Simulation summary

compound & case & method & remark & result \\
\hline
amorphous ternary oxide containing indium and gallium in a mole ratio of 1 to 2 & O atom (bonded to 2 In and 1 Ga; 2.40 Å from the defect) at an O vacancy (charge +2; the missing O was bonded to 2 Ga; nearest metals Ga at 1.9 Å, Ga at 2.7 Å, Ga at 2.8 Å, In at 2.8 Å and Ga at 3.1 Å) & LAK on r2SCAN geometries & such values missed their lab check; a learned potential made the glass & ¹⁷O quadrupole coupling C_Q (eQV_zz/h) 4.73 MHz \\
amorphous oxide with a metal composition of In:Ga:Zn = 2:1:3 & O atom (bonded to 2 Ga and 1 Zn; 3.01 Å from the defect) at an O vacancy (charge +2; the missing O was bonded to 2 In and 2 Zn; nearest metals In at 2.3 Å, In at 2.6 Å, Zn at 2.7 Å, Zn at 3.0 Å and Zn at 3.1 Å) & HSE06 on r2SCAN geometries & such values missed their lab check; a learned potential made the glass & ¹⁷O quadrupole coupling C_Q (eQV_zz/h) 5.08 MHz \\
amorphous ternary oxide containing indium and gallium in a mole ratio of 1 to 5 & O atom (bonded to 3 Ga; 1.59 Å from the defect) at interstitial H (charge +1; as a hydroxyl; nearest metals Ga at 2.3 Å, Ga at 2.5 Å, Ga at 2.6 Å, Ga at 3.0 Å and Ga at 3.2 Å) & LAK on r2SCAN geometries & such values missed their lab check; a learned potential made the glass & ¹⁷O quadrupole coupling C_Q (eQV_zz/h) 2.76 MHz \\
amorphous In-Ga-Zn oxide (In:Ga:Zn = 2:3:1) & O atom (bonded to 2 In and 1 Ga; 3.42 Å from the defect) at interstitial H (charge -1; as a hydroxyl; nearest metals Ga at 2.4 Å, Ga at 2.8 Å, Zn at 2.8 Å, In at 2.9 Å and In at 3.1 Å) & r2SCAN & such values missed their lab check; a learned potential made the glass; it may ionize in a larger cell; metals trap two of the electrons, and in HSE06 such forms are almost never as stable as charge +1; includes a lasting rearrangement of the glass & ¹⁷O quadrupole coupling C_Q (eQV_zz/h) 4.94 MHz; electric field gradient asymmetry parameter 0.77 \\
amorphous Ga$_2$O$_3$ & O atom (bonded to 3 Ga at 1.82 to 2.09 Å) (the lower in coupling of 2 such), quenched sample no. 6, free of defects & HSE06 on r2SCAN geometries & such values missed their lab check; a learned potential made the glass & ¹⁷O quadrupole coupling C_Q (eQV_zz/h) 4.54 MHz \\
amorphous oxide with a metal composition of In:Ga:Zn = 1:4:1 & O atom (bonded to 3 Ga; 2.43 Å from the defect) at interstitial H (charge -1; as H on metal; nearest metals Ga at 1.7 Å, Ga at 1.8 Å, Ga at 2.7 Å, Ga at 2.9 Å and Zn at 3.2 Å) & LAK on r2SCAN geometries & such values missed their lab check; a learned potential made the glass; usually not the lowest form at this charge & ¹⁷O quadrupole coupling C_Q (eQV_zz/h) 5.23 MHz \\
amorphous ternary oxide containing gallium and zinc in a mole ratio of 5 to 1 & O atom (bonded to 3 Ga at 1.80 to 2.05 Å), quenched sample no. 3, free of defects & r2SCAN & such values missed their lab check; a learned potential made the glass & ¹⁷O quadrupole coupling C_Q (eQV_zz/h) 4.63 MHz; electric field gradient asymmetry parameter 0.49 \\
amorphous ternary oxide containing indium and zinc in a mole ratio of 1 to 2 & O atom (bonded to 2 In and 2 Zn; 3.35 Å from the defect) at an O vacancy (charge 0; the missing O was bonded to 2 In and 2 Zn; nearest metals Zn at 1.7 Å, In at 2.1 Å, In at 2.1 Å, Zn at 2.7 Å and Zn at 3.3 Å) & HSE06 on r2SCAN geometries & such values missed their lab check; a learned potential made the glass; it may ionize in a larger cell & ¹⁷O quadrupole coupling C_Q (eQV_zz/h) -1.35 MHz \\
amorphous In-Zn oxide (In:Zn = 2:1) & O atom (bonded to 3 In and 1 Zn; 2.76 Å from the defect) at an O vacancy holding one H (charge -1; as H on metal; the missing O was bonded to 4 In; nearest metals In at 1.7 Å, In at 2.4 Å, In at 2.5 Å, In at 2.5 Å and Zn at 2.8 Å) & HSE06 on r2SCAN geometries & such values missed their lab check; a learned potential made the glass; it may ionize in a larger cell; metals trap two of the electrons, and in HSE06 such forms are almost never as stable as charge +1; includes a lasting rearrangement of the glass & ¹⁷O quadrupole coupling C_Q (eQV_zz/h) -1.90 MHz \\
amorphous oxide with a metal composition of In:Ga:Zn = 3:2:1 & O atom (bonded to 1 Ga and 2 Zn; 3.80 Å from the defect) at an O vacancy (charge 0; the missing O was bonded to 2 In and 1 Ga; nearest metals In at 1.7 Å, In at 1.9 Å, Ga at 2.6 Å, Ga at 3.1 Å and Ga at 3.4 Å) & HSE06 on r2SCAN geometries & such values missed their lab check; a learned potential made the glass & ¹⁷O quadrupole coupling C_Q (eQV_zz/h) 5.72 MHz \\
amorphous In-Ga oxide (In:Ga = 1:1) & O atom (bonded to 3 Ga; 3.14 Å from the defect) at an O vacancy holding two H (charge 0; as two H on metals; the missing O was bonded to 2 In and 2 Ga; nearest metals Ga at 2.2 Å, Ga at 2.2 Å, In at 2.3 Å, In at 2.8 Å and In at 3.4 Å) & r2SCAN & such values missed their lab check; a learned potential made the glass & ¹⁷O quadrupole coupling C_Q (eQV_zz/h) 3.88 MHz; electric field gradient asymmetry parameter 0.66 \\